First-principles data

TaRuSb (F-43m), substitutional Se on the Sb site
functional: hybrid DFT (HSE06)
remark: further charges may be stable
(+/0) charge transition level above the VBM: 1.29 eV
(+/0) charge transition level below the CBM: 0.00 eV

GeSeS (P2_1/c), substitutional N on the Se site
functional: hybrid DFT (HSE06)
(0/-) charge transition level above the VBM: 1.17 eV
(0/-) charge transition level below the CBM: 1.44 eV

Ba4Sb6O19 (I23), substitutional Mo on the Sb site
functional: r²SCAN with HSE06 band edges
(+/0) charge transition level above the VBM: 1.65 eV
(+/0) charge transition level below the CBM: 1.13 eV

baddeleyite-type HfO2, substitutional Ba on the Hf site paired with substitutional Al on the Hf site
functional: hybrid DFT (HSE06)
remark: the host may rearrange around Al_Hf–Ba_Hf(0); the host may rearrange around Al_Hf–Ba_Hf(-1)
(0/-) charge transition level above the VBM: 0.84 eV
(0/-) charge transition level below the CBM: 4.85 eV

GaAl3As4 (P-43m), As vacancy
functional: hybrid DFT (HSE06)
(3+/+) charge transition level above the VBM: 0.34 eV
(3+/+) charge transition level below the CBM: 1.56 eV
(+/-) charge transition level above the VBM: 1.10 eV
(+/-) charge transition level below the CBM: 0.80 eV

HgZnS2 (P-4m2), Zn vacancy
functional: hybrid DFT (HSE06)
remark: further charges may be stable
(4+/2+) charge transition level above the VBM: 0.31 eV
(4+/2+) charge transition level below the CBM: 1.23 eV
(2+/2-) charge transition level above the VBM: 0.69 eV
(2+/2-) charge transition level below the CBM: 0.84 eV

Y2TeSe2 (Immm), substitutional Br on the Se site
functional: hybrid DFT (HSE06)
(+/0) charge transition level above the VBM: 2.11 eV
(+/0) charge transition level below the CBM: 0.03 eV

Ba5SrO6 (C2/m), substitutional Ni on the Sr site
functional: hybrid DFT (HSE06)
(+/0) charge transition level above the VBM: 0.43 eV
(+/0) charge transition level below the CBM: 3.05 eV
(0/-) charge transition level above the VBM: 2.45 eV
(0/-) charge transition level below the CBM: 1.03 eV

2H-MoSe2 (P6_3/mmc), Se vacancy
functional: hybrid DFT (HSE06)
remark: The perfect crystal gains by a distortion that a defect or a carrier set off in another calculation, so it is probably unstable at 0 K, and these numbers are for the undistorted form
(0/-) charge transition level above the VBM: 0.94 eV
(0/-) charge transition level below the CBM: 0.54 eV

InGaZnO4 (P2/m), Al on Ga's site next to a vacancy of Ga, an ordered alloy
functional: PBE0
remark: the host may rearrange around Al_Ga–v_Ga(0); Al_Ga–v_Ga can rearrange into a lower defect
(0/2-) charge transition level above the VBM: 2.01 eV

Rb2TbScTe4 (P2/m), interstitial H
functional: r²SCAN+rVV10 with HSE06 band edges
remark: further charges may be stable; 4f levels left out
(+/-) charge transition level above the VBM: 0.77 eV
(+/-) charge transition level below the CBM: 0.95 eV

BaAgSeF (P4/nmm), substitutional K on the Ba site
functional: DD-RSH-CAM
(0/-) charge transition level above the VBM: 0.07 eV
(0/-) charge transition level below the CBM: 2.94 eV

Mg6ZrO8 (Fm-3m), Mg on Zr's site
functional: r²SCAN with HSE06 band edges
remark: further charges may be stable; The perfect crystal gains by a distortion that a defect or a carrier set off in another calculation, so it is probably unstable at 0 K, and these numbers are for the undistorted form
(-/2-) charge transition level above the VBM: 2.32 eV
(-/2-) charge transition level below the CBM: 3.89 eV

CdZnSe2 (R3m), substitutional Li on the Zn site
functional: r²SCAN+rVV10 with HSE06 band edges
(0/-) charge transition level above the VBM: 0.09 eV
(0/-) charge transition level below the CBM: 1.64 eV

spinel ZnRh2O4, substitutional Al on the Zn site
functional: hybrid DFT (HSE06)
remark: further charges may be stable
(+/0) charge transition level above the VBM: 2.64 eV
(+/0) charge transition level below the CBM: 0.26 eV

α-Al2O3, substitutional Zr on the Al site paired with substitutional Si on the Al site
functional: DFT (r2SCAN)
remark: some electrons of Si_Al–Zr_Al(-3) may be the host's own
(2-/3-) charge transition level above the VBM: 6.81 eV